* gaseous In(NH2)2⁺, singlet, cation of: diamidoindium: ωB97X-D3(BJ) zero-point energy 1.368 eV, lowest normal-mode frequency (harmonic) 145 cm^-1, highest harmonic frequency 3675 cm^-1